{"formula": "Li2Ba2Mn6P4OSe2", "sg": "I4/mmm", "xc": "DFT (r2SCAN)", "cell volume per atom [Å3/atom]": 19.5}
{"formula": "PbAuScO5", "sg": "P4212", "case": "no spin", "xc": "r2SCAN+rVV10", "cell volume per atom [Å3/atom]": 11.7}